Calculated properties

AcB12H12 [P31c]; HSE06 hybrid DFT; largest absolute integrated magnetization in any Ac atomic sphere 0.12 μB
Li3MnFe2(BO3)3 [P1]; HSE06 hybrid DFT; largest absolute integrated magnetization in any Mn atomic sphere 4.12 μB; largest absolute integrated magnetization in any Fe atomic sphere 3.39 μB
C<sub>4</sub>H<sub>8</sub>CrO<sub>5</sub> [C2/c, no. 15]; HSE06 hybrid DFT; largest absolute integrated magnetization in any Cr atomic sphere 2.92 μB
Ag2Mg2F7 [Fd-3m]; HSE06 hybrid DFT; largest absolute integrated magnetization in any Ag atomic sphere 0.35 μB; largest absolute integrated magnetization in any F atomic sphere 0.19 μB
Sr<sub>3</sub>LaMn<sub>2</sub>Ti<sub>2</sub>O<sub>12</sub> [R-3m, no. 166]; HSE06 hybrid DFT; largest absolute integrated magnetization in any Mn atomic sphere 2.98 μB; largest absolute integrated magnetization in any O atomic sphere 0.12 μB
MnTaO<sub>4</sub> [C2/m, no. 12]; HSE06 hybrid DFT; largest absolute integrated magnetization in any Mn atomic sphere 3.24 μB
Fr<sub>3</sub>TeF<sub>8</sub> [I-42m, no. 121]; HSE06 hybrid DFT; largest absolute integrated magnetization in any Te atomic sphere 0.18 μB
La<sub>4</sub>NiFe<sub>3</sub>O<sub>12</sub> [P-1, no. 2]; HSE06 hybrid DFT; largest absolute integrated magnetization in any Fe atomic sphere 3.96 μB; largest absolute integrated magnetization in any Ni atomic sphere 1.53 μB
MoP<sub>4</sub>O<sub>12</sub> [C2/c, no. 15]; HSE06 hybrid DFT; largest absolute integrated magnetization in any Mo atomic sphere 1.12 μB
K2MnCl4F2 [C2/m]; HSE06 hybrid DFT; largest absolute integrated magnetization in any Mn atomic sphere 2.71 μB
Ag<sub>4</sub>CuCl<sub>7</sub> [Cm, no. 8]; HSE06 hybrid DFT; largest absolute integrated magnetization in any Cu atomic sphere 0.67 μB; largest absolute integrated magnetization in any Cl atomic sphere 0.17 μB; largest absolute integrated magnetization in any Ag atomic sphere 0.16 μB
Rb<sub>2</sub>NiOsO<sub>6</sub> [P-3m1, no. 164]; HSE06 hybrid DFT; largest absolute integrated magnetization in any Ni atomic sphere 1.61 μB